First-principles data

HSE06 run on Ag2CdGeS2Te2 (space group Fmm2) finished: E_f = -0.32 eV/atom
MACE-MPA-0 (machine-learned potential) run on CaNbO3 (space group Imma) finished: E_f = -2.89 eV/atom
SevenNet-0 (machine-learned potential) run on ZnAs2 (space group I4_122) finished: E_f = -0.09 eV/atom; vs measured: ZnAs2 (P21/c): formation enthalpy = -10 kcal/mol (298 K)
r2SCAN+D3(BJ) run on tetragonal scheelite BiVO4 (space group I4_1/a) finished: E_f = -2.13 eV/atom
HSE06 run on Hf3NbCN3 (space group Immm) (remark: doubtful: it includes the strain energy of another functional's geometry) finished: E_f = -1.48 eV/atom
TM run on Hf4Si3GeS4 (space group I-42m) (remark: doubtful: it includes the strain energy of another functional's geometry) finished: E_f = -1.30 eV/atom
PET-OMat-S (machine-learned potential) run on Ca2MoCuN2 (space group Pmmm) finished: E_f = -0.30 eV/atom
optB88-vdW run on Li2MgHgN2 (space group R3m) finished: E_f = -0.52 eV/atom
LDA run on NbAg3 (space group P4/nmm) finished: E_f = 0.15 eV/atom
r2SCAN run on LiYRhP (space group F-43m) finished: E_f = -0.84 eV/atom
r2SCAN run on Nd2Ir3Pt (space group R-3m) finished: E_f = -0.81 eV/atom
HSE06 run on LiNaAl2S4 (space group I-4) finished: E_f = -1.37 eV/atom
HSE06 run on MoPtNi2 (space group I4/mmm) finished: E_f = -0.04 eV/atom
rev-vdW-DF2 run on In3AlPSb3 (space group R3m) (remark: doubtful: it includes the strain energy of another functional's geometry) finished: E_f = -0.11 eV/atom
AM05 run on Mn2InGa (space group P4/mmm) (remark: doubtful: it includes the strain energy of another functional's geometry) finished: E_f = 0.10 eV/atom
MACE-MPA-0 (machine-learned potential) run on K2ZrRuO6 (space group Amm2) finished: E_f = -1.98 eV/atom
LDA run on Y2GeBrCl (space group C2/m) (remark: doubtful: it includes the strain energy of another functional's geometry) finished: E_f = -1.74 eV/atom
r2SCAN run on ZrHf2B6 (space group P6/mmm) finished: E_f = -1.07 eV/atom
LDA run on Cd3Hg2SeTe4 (space group I-4m2) finished: E_f = -0.19 eV/atom
PET-OMat-S (machine-learned potential) run on Zn6HgS6Se (space group R3m) finished: E_f = -0.69 eV/atom
HSE06 run on Ta2NiPdAl2 (space group C2/m) finished: E_f = -0.51 eV/atom
r2SCAN run on Rh2CdCu3 (space group Cmmm) finished: E_f = 0.05 eV/atom
WC run on Li2MgSnSe4 (space group P2/m) (remark: doubtful: it includes the strain energy of another functional's geometry) finished: E_f = -0.93 eV/atom
SG4 run on Y4HfZrZn6 (space group C2/m) finished: E_f = -0.26 eV/atom